First-principles data

[HSE06 on r2SCAN geometries] melt-quenched amorphous InGaZnO4 (quench rate 270 K/ps), O atom (bonded to 1 In, 1 Ga and 1 Zn at 1.80 to 2.15 Å), undefected host, quenched structure no. 3 (remark: such values missed their lab check; a learned potential made the glass): quadrupole coupling C_Q of ¹⁷O = 5.74 MHz